Computed values

Within r2SCAN+rVV10, a Si atom (in SiH3; bonded to 3 H, and to Si of the surface) of reacted Si2H6 (split into SiH3 (on Si) and SiH3 (on Ge)) on bare Si₀.₅Ge₀.₅(100) in the p(2×2) buckled-dimer reconstruction (at a coverage of 0.82/nm²) (remark: one random arrangement of the alloy; other products may be lower) is found to have a r(Si-H) of 1.49 Å, a length of the Si–Si bond to the surface of 2.34 Å and a z coordinate relative to the highest non-hydrogen atom of the slab without adsorbate of 1.7 Å.